DFT results

[r²SCAN] Zr₄PtAg (P4/mmm): length of lattice vector a = 3.333 Å, c-axis lattice parameter = 11.18 Å